Simulation summary

Q: What does HSE06+D3(BJ) give for trigonal ZrP2O6F2 in P-3m1 (+1% biaxial strain in the (0001) plane)?
A: The calculated energy gap is 5.97 eV.

Q: What does rMS-RPBEl give for trigonal TiTa4NbC6 in P3m1?
A: The density of states within about 0.4 eV of the Fermi energy is 0.308 states/eV per atom.

Q: What does WC give for tetragonal Au2Ca2BiSb in P-4m2?
A: The V/N is 25.9 Å^3/atom.

Q: What does r²SCAN+D3(BJ)-ATM give for β-TaNO in P21/c (+1% biaxial strain in the (001) plane)?
A: The ⟨ε∞⟩ is 7.886 and the orientationally averaged refractive index in the long-wavelength limit is 2.808.